low-density amorphous InGaZnO4 (5.53 g/cm³) containing one interstitial O2 molecule (mean over sites beside voids) was studied in r2SCAN (remark: a learned potential made the glass; not checked against measurements, and a related check on crystals missed), where its (0/2-) charge transition level below the CBM equals 0.19 eV, its (0/1-) charge transition level below the CBM equals 0.24 eV and its (1-/2-) charge transition level below the CBM equals 0.14 eV.
Within r2SCAN, Li in an interstitial position neighboring substitutional In in diamond cubic Si (Fd-3m) (charge 0) (remark: such values missed their lab check; one k-point can split like atoms by about 0.3 eV; the frozen core may make Si's shifts 10 to 20% too large) is found to have a mean initial-state Si 2p binding energy shift of 3 atoms at 2.4 Å from the defect centre, relative to the pristine crystal of -0.33 eV, a mean initial-state Si 2p binding energy shift of 3 atoms at 3.2 Å from the defect centre, relative to the pristine crystal of 0.16 eV, a Si 2p binding energy shift from the defect-free crystal in the initial-state approximation, for one atom 3.7 Å from the defect centre (lower value of 2 site types at this distance) of -0.40 eV, an average initial-state Si 2p core-level shift (CLS, binding-energy scale) from pristine bulk for 3 atoms in the shell 3.7 Å from the defect center, higher in value of the shell's 2 environments of 0.20 eV, an initial-state Si 2p BE shift vs. pristine bulk (one atom, 4.0 Å from defect center) of -0.05 eV and a mean initial-state Si 2p binding energy shift of 3 atoms at 4.8 Å from the defect centre, relative to the pristine crystal of -0.09 eV.
Within r2SCAN ΔSCF on r2SCAN+rVV10 geometries, an F atom (in ClF, which has no bond to the surface; bonded to Cl; accepting an H bond from O) of reacted ClF3 (split into ClF (with no bond to the surface) and 2 × F (on Hf)) on a-HfO2 (6.7 OH/nm²) (coverage 0.84 per nm²) (remark: not checked against measurements; one small patch, and a learned potential made the glass; other products may be lower; less sure, as electrons probably drifted into a level that the hole pulls down) is found to have a F 1s binding energy minus the mean 1s binding energy of the inequivalent F atoms bonded to Cl in gaseous ClF3 of -3.55 eV and a final-state (screening) part of the F 1s shift (relative to F bonded to Cl in gaseous ClF3, the mean over its unlike such atoms) of -1.73 eV.
Within r2SCAN on HSE06 geometries, N on O's site next to a vacancy of Ga in beta-Ga2O3 (C2/m) (charge -1, spin 1/2, on the Ga site with 4 O at a mean 1.84 Å and the O site with 3 Ga at a mean 1.87 Å, about C1 symmetry, nucleus: Ga with 6 O at 1.93 to 2.05 Å, 2.9 Å from the atom with the most spin) (remark: this charge is never the stable one) is found to have a ⁶⁹Ga quadrupolar coupling constant CQ of -6.84 MHz and an atomic spin population (Voronoi partitioning) of 0.004 electrons.
An ordered monolayer of the thiol C10H5F17S (R-SH → RS* + ½ H2, R = 1H,1H,2H,2H-perfluorodecyl) on bare Au(111) surface was studied in BEEF-vdW on rev-vdW-DF2 geometries (remark: not checked against measurements; without the metal adatoms that real thiolates bind; without the herringbone reconstruction; a small difference, which magnifies errors), where its energy change per molecule added on taking the packing density from 2.29 to 2.75 per nm² (negative if energy is released) equals -0.9 eV and its energy change per molecule added on taking the packing density from 2.75 to 3.43 per nm² (negative if energy is released) equals -1.4 eV.
The etch reaction ZnCl2(s) + THF(g) → ZnCl2(THF)(g) of bulk ZnCl2 crystal (Pna21) was studied in HSE06-D3(BJ)//r2SCAN+rVV10 (remark: only r2SCAN+rVV10 has a lab check's verdict), where its total reaction energy per atom removed equals 0.83 eV.
H/Rh(111) (single adatom) was studied in RPBE (remark: the same calculation in r2SCAN+rVV10 missed its lab check on barriers), where its lowest hopping diffusion barrier equals 0.103 eV.
Within HISS, interstitial H near the interface of Si4O5N2 on Si(001) (4.3 Å into the amorphous Si4O5N2 from interface 1, bonded to 1 N at charge +1, bonded to 1 Si at charge -1) (remark: one site in one model; one charge is only metastable; the same calculation in HSE06 missed its lab check) is found to have a (+1/0) charge transition level above the Si VBM of 1.87 eV and a (0/-1) charge transition level above the Si VBM of -0.20 eV.
Within r2SCAN, wurtzite-structure Al0.67Sc0.33N with 16.7% of its cation sites occupied by Ga ((0001) film at -2% biaxial strain, one quasi-random Al24Sc16Ga8N48 cell) (remark: not checked against measurements) is found to have an open-circuit LA velocity along c, vL^D of 8.72 km s⁻¹.
NO* → N* + O* on Al-terminated Al3Ta(110) was studied in RPBE//rev-vdW-DF2, where its Ea from the adsorbed reactant equals 0.31 eV.
The reaction Ru(tmm)(CO)3 → Ru(tmm)(CO)2* + CO* (Ru(tmm)(CO)3 = tricarbonyl(trimethylenemethane)ruthenium) at a full inhibitor layer of benzotriazole (bound by benzotriazole → C6H5N3*; 1.9 per nm²) on bare Ru(0001) (1.57 nm² cell) was studied in optB88-vdW//r2SCAN+rVV10 (remark: not checked against measurements; from a constrained structure, not a true saddle; the inhibitors move aside, over an unknown barrier), where its saddle-point energy relative to the isolated reactants equals -1.88 eV and its change in transition-state energy due to the inhibitor (inhibited − uninhibited, most favorable site on each) equals 1.27 eV.
splitting of SiCl(CH3)2* into co-products SiClCH3* and CH3* on the (111) face of nickel was studied in optB88-vdW//rev-vdW-DF2 (remark: the same calculation in rev-vdW-DF2 missed its lab check), where its Ea from the adsorbed reactant equals 0.62 eV.
Within r2SCAN+rVV10, one magnesium atom on an unsupported, defect-free monolayer of 1T-HfS2 (where it lands) (remark: this method missed its lab check) is found to have a distance from the sheet's mid-plane of 2.56 Å.
inward migration of S at the RuAl(100) surface with Al termination (1.4 S atoms/nm², from its most stable site on the surface to that up to 2.15 Å deep) was studied in r2SCAN+rVV10 + harmonic transition-state theory on rescaled rev-vdW-DF2 geometries and vibrations (remark: not checked against measurements; the saddle leads to a state with a displaced host atom), where its log10 of the rate coefficient in 1/s at 200 °C equals -47.3, its log10 of the rate coefficient in 1/s at 300 °C equals -37.0 and its log10 of the rate coefficient in 1/s at 400 °C equals -29.8.
Within r2SCAN+rVV10, the reaction Si-N + NH3 → Si-NH2 + H-N of one molecule with one Si-N bond in amorphous Hf2Si2O5N2 (at one 1.7 Å bond picked as typical, with the attacked Si bonded to 2 O and 2 N, and the leaving N to 3 Si at angles of 122° and 123° to the bond) (remark: barely checked against measurements; a learned potential made the glass; other bonds change too; probably about 0.2 eV too low, to judge by coupled cluster on molecules; the search is unsure in glasses with a metal; includes the molecule's move from another atom, where it may react more easily; the attacked bond doesn't fully break; a higher saddle may lie on the way) is found to have a barrier to reaction from the molecule's energetically most favourable state beside the bond of 3.65 eV.
Within B3LYP-D4/C-PCM, the aqueous cleavage of the Si-N bond of SiF3-N(SiH3)2 (a cluster model of silicon nitride) by water (3 further explicit waters, in pure water, associative path) (remark: this method missed its lab check; ωB97M-V's Si-N barriers are far below those from measured etch rates) is found to have a ΔG(lower → upper point) at T = 25 °C using the barrier-determining pair from ωB97M-V of 30.7 kJ/mol.
an unsupported (111) nanosheet comprising 3 cationic layers of m-Hf0.5Zr0.5O2 (P21/c) (Hf and Zr in alternate planes, bare) was studied in HSE06 on r2SCAN+rVV10 geometries (remark: not checked against measurements; the k-mesh can miss a band edge), where its electron affinity measured from the bulk EC to the mean of the two surface vacuum levels equals 2.63 eV.
B on Si's site next to interstitial Cu in alpha-quartz SiO2 (P3221) (charge +1, spin 1/2, about C1 symmetry, nucleus: O with 1 B at 1.59 Å, 1 Si at 1.65 Å and 1 Cu at 1.84 Å, 1.84 Å from the atom with the most spin) was studied in r2SCAN on HSE06 geometries (remark: in a test radical the isotropic part was over 25% off the all-electron value), where its isotropic hyperfine parameter a for ¹⁷O equals -34.8 MHz and its anisotropic ¹⁷O hyperfine coupling constant b (A∥ = a + 2b) equals -20.1 MHz.
Within ωB97M-V/SMD//B3LYP-D4, the aqueous-phase reaction SiH2(OH)-Si(SiH3)(GeH3)2 + H2O (Si–Si cleavage, SiGe cluster model) (3 further explicit waters, in pure water, direct path with no adduct) (remark: this method missed its lab check) is found to have a G_rel of the reactant complex (RC) at 25 °C, with the infinitely separated reactants set to zero of 16.1 kJ/mol, a Gibbs energy of the first transition state relative to the separated reactants (Si-O forms, Si-Si breaks and 2 H transfers, 25 °C) of 83.2 kJ/mol, a free energy at 25 °C of the bond-cleaved intermediate with a new group on the centre, relative to the isolated reactants of 55.2 kJ/mol, a ΔG‡(TS2, H transfer) measured from the separated reactants at 25 °C of 55.6 kJ/mol and a Gibbs free energy of the product complex relative to the separated reactants at 25 °C of -73.6 kJ/mol.
interstitial H at the coincidence interface of B20 CoSi(001) with Ta-terminated WC-type TaN(0001) (one solute atom per 1.54 nm², matched at 8:21 surface cells, rotated by 0°, TaN strained by -0.5% and -1.5%) was studied in r2SCAN (remark: not checked against measurements; an idealized interface, with no sites tried inside the TaN; the host has moments that may be an artifact; the interface was relaxed in a higher electronic state), where its E_seg,min (bulk interstitial reference in CoSi, negative = bound) equals -0.92 eV.
Within ωB97X-D3(BJ), gaseous SiBrI3⁻ (doublet, anion of: bromotriiodosilane) is found to have a q_Hirshfeld(Si) of 0.08 e, a q_Hirshfeld(Br) of -0.21 e, a lowest Hirshfeld (stockholder) charge at any one iodine centre of -0.32 e, a most positive Hirshfeld charge on a single I atom of -0.22 e, an unpaired spin population on silicon from Hirshfeld analysis of 0.33 and an unpaired spin population on bromine from Hirshfeld analysis of 0.04.
the aqueous etch step in which HF2⁻ breaks the Si-O bond of the Si(CH3)3-OSi(OH)3 cluster (a model for a silylated oxide or low-k layer) (3 further explicit waters, etchant at 1 mol/L, associative path) was studied in r2SCAN-D4/SMD//B3LYP-D4 (remark: this method missed its lab check), where its G_rel of the reactant complex (RC) at 25 °C, with the infinitely separated reactants set to zero equals 2.6 kJ/mol, its ΔG(separated reactants → intermediate adduct) at 25 °C equals 79.5 kJ/mol and its Gibbs free energy of the product complex relative to the separated reactants at 25 °C equals 6.5 kJ/mol.
Within HSE06, Mg in an interstitial position in zinc-blende BAs (charge +2) (remark: from a small supercell, whose images affect the defect strongly) is found to have a Mg-B bond length (4 nearest B atoms) of 2.16 Å, a Mg–B bond-stretching stiffness for each of the 4 B atoms closest to Mg of 6.7 eV/Å², a Mg-As bond length (6 nearest As atoms) of 2.50 Å and a Mg–As bond-stretching stiffness for each of the 6 As atoms closest to Mg of 5.8 eV/Å².
Within scalar-relativistic r2SCAN, a pair of neutral Co and Xe atoms in vacuum (lowest electronic state found) is found to have a highest occupied one-electron energy level at an internuclear separation of 0.3 Å of -2.69 eV, a highest occupied one-electron energy level at an internuclear separation of 0.35 Å of -2.27 eV, a highest occupied one-electron energy level at an internuclear separation of 0.4 Å of -6.77 eV, a highest occupied one-electron energy level at an internuclear separation of 0.45 Å of -2.71 eV, a highest occupied one-electron energy level at an internuclear separation of 0.5 Å of -2.12 eV and a highest occupied one-electron energy level at an internuclear separation of 0.6 Å of -2.39 eV.
The reaction [C2H3O2]* + Ru(EtCp)2 → EtCp* + [C2H3O2]Ru(EtCp)* (Ru(EtCp)2 = bis(ethylcyclopentadienyl)ruthenium) at a full inhibitor layer of acetic acid (bound by AcOH + OH* → C2H3O2* + H2O; 5.4 per nm²) on a-Al2O3 (7.2 OH/nm²) (1.11 nm² cell, gas at 10 Pa) was studied in transition-state theory on HSE06-D3(BJ)//r2SCAN+rVV10 (remark: not checked against measurements; from a constrained structure, not a true saddle; one patch of a glass that a learned potential made; the reference layer relaxed to a lower form; the slab has a lower form; with estimated vibrations), where its lg of the reactive collision probability at the surface at 250 °C equals -52.2.
a pseudomorphic Cu film on the bare Ti-terminated TiN(111) surface was studied in RPBE (remark: the same calculation in r2SCAN+rVV10 missed its lab check on wetting; the slab's magnetism may be an artefact), where its incremental formation energy per atom of layer 1 vs. unstrained bulk metal (negative values indicate wetting) equals -0.33 eV, its layer 2 addition energy per atom, relative to the equilibrium bulk metal equals 0.22 eV, its layer 3 addition energy per atom, relative to the equilibrium bulk metal equals 0.25 eV, its Δγ for the first monolayer, bulk-metal reference equals -0.69 J/m2 and its first-layer binding energy per atom with respect to isolated gas-phase atoms (positive if bound) equals 3.37 eV.
Al(CH3)2 adsorbed on the CH3-precovered Al-terminated θ-CuAl2(001) surface (6.8 CH3/nm²) (1.46 nm² cell) was studied in rev-vdW-DF2 (remark: the surface itself rearranges; the layer rearranges into a higher form than its reference, and a lower one may exist), where its net Bader charge of the adsorbate equals 0.14 e, its adsorbate-induced work function change equals -0.12 eV and its ω_max of the adsorbate (harmonic) equals 3046 cm^-1.
Within r2SCAN on r2SCAN+rVV10 geometries, an N atom (in C6H19N2Si, which has no bond to the surface; bonded to 2 C and Si) of reacted SiMe2(NMe2)2 (turned into C6H19N2Si (with H from the slab, with no bond to the surface)) on O-terminated TiN(111) (1 ML of O on the sites of the next N layer, with H on one third of the O atoms) (coverage 1.08 per nm²) (remark: an idealized termination; other products may be lower) is found to have a N Bader charge (ground state) of -1.58 e.
Within binary-encounter-Bethe (BEB) theory on Hartree-Fock orbitals with an ωB97M-V threshold, gaseous IrFCl (name: chlorofluoroiridium) (remark: not checked against measurements; Hartree-Fock's electronic state may differ from DFT's) is found to have a total electron impact ionisation cross-section at 12 eV of 0.0917 Å², a total electron impact ionisation cross-section at 15 eV of 0.704 Å², a total electron impact ionisation cross-section at 20 eV of 2.44 Å², a total electron impact ionisation cross-section at 30 eV of 5.17 Å², a total electron impact ionisation cross-section at 50 eV of 7.59 Å² and a total electron impact ionisation cross-section at 70 eV of 8.29 Å².
Within transition-state theory on optB88-vdW//r2SCAN+rVV10, the reaction [C5H7O2]* + Hf(MeCp)2Me2 → Me* + [C5H7O2]Hf(MeCp)2Me (Hf(MeCp)2Me2 = dimethylbis(methylcyclopentadienyl)hafnium) at a full inhibitor layer of acetylacetone (enol) (bound by Hacac + NH2* → C5H7O2* + NH3; 3.4 per nm²) on amorphous Si3N4 with 4.3 NH2 and 4.3 NH per nm² (1.16 nm² cell, gas at 10 Pa) (remark: not checked against measurements; from a constrained structure, not a true saddle; its edge-sharing tetrahedra may be unusually reactive; one patch of a glass that a learned potential made; the final products' energy is unknown; the slab has a lower form; with estimated vibrations) is found to have a lg(r_net / s⁻¹) per site, competing pathways excluded, T = 150 °C of -44.3, a lg(r_net / s⁻¹) per site, competing pathways excluded, T = 250 °C of -36.5 and a lg(r_net / s⁻¹) per site, competing pathways excluded, T = 350 °C of -31.1.
gaseous Ga(iPr) (name: isopropylgallium) was studied in binary-encounter-Bethe (BEB) theory on Hartree-Fock orbitals with an ωB97M-V threshold (remark: not checked against measurements), where its total electron-impact ionization cross section at the peak equals 12.0 Å² and its electron energy at the peak of the ionisation cross section equals 69 eV.
Within scalar-relativistic MP2, an isolated pair of neutral Na and Sc atoms (lowest electronic state found, head-on collision, by centre-of-mass energy) (remark: not checked against measurements) is found to have an internuclear separation at closest approach for E = 1 eV of 2.464 Å, an internuclear separation at closest approach for E = 3 eV of 1.907 Å, an internuclear separation at closest approach for E = 10 eV of 1.491 Å, an internuclear separation at closest approach for E = 30 eV of 1.191 Å, an internuclear separation at closest approach for E = 100 eV of 0.862 Å and an internuclear separation at closest approach for E = 300 eV of 0.608 Å.